Compound	System	Theory	Remark	¹³C isotropic hyperfine parameter a_iso [MHz]	Dipolar part of the ¹³C hyperfine interaction, (A∥ − A_iso)/2 [MHz]	∫(ρ↑ − ρ↓) dV over the atom's Voronoi cell [electrons]	Atomic s spin population ρs (PAW sphere) [electrons]	p contribution to the site's PAW-sphere spin magnetisation [electrons]
4H-SiC	Si-site Cu, 4H polytype, charge -1, spin 1, on the hexagonal site of Si, about C3v symmetry, nucleus: C with 4 Si at 1.88 to 1.90 Å, 4.76 Å from the atom with the most spin, mean of 6 alike	HSE06	not fully relaxed	5.75	1.91	0.033	0.002	0.019